Simulation summary

1. O on S's site in free-standing monolayer MoS2 (2H) under 2% biaxial compression: rev-vdW-DF2 (remark: not checked against measurements) E_f(q=0), references O₂ gas and α-S -1.61 eV
2. bixbyite indium oxide, N_O-Al_In, minimum-energy configuration at every charge state: DD-r2SCAN (remark: the supercell may bias an open shell's anisotropy; not checked against measurements) lowest eigenvalue of the elastic dipole tensor in charge state 0 (positive for lattice expansion) -12.1 eV, second-largest principal component of the elastic dipole tensor for charge state 0 (positive if the defect expands the lattice) -10.3 eV, maximum eigenvalue of the elastic dipole tensor Pij for q = 0 (positive = expansive) -8.9 eV
3. α-cristobalite SiO2(101) with 4.9 single silanols per nm², band of the O-H stretch of weakly hydrogen-bonded OH bonded to Si (one mode per cell) at the reacting site before the step O-H* + Si(nPr)Cl3 → O-SiCl3* + C3H8, 1.6 nm² cell: rev-vdW-DF2 average interatomic distance in the bonds that stretch 0.981 Å
4. reaction Mo((CH3)3CN)2* + O* → Mo(CH3C(CH2)(CH3)N)((CH3)3CN)* + OH* on Mo(110): RPBE//rev-vdW-DF2 (remark: this method puts whole depositions too far uphill; a ligand is bound by another atom than usual) reaction energy with each species adsorbed separately 0.58 eV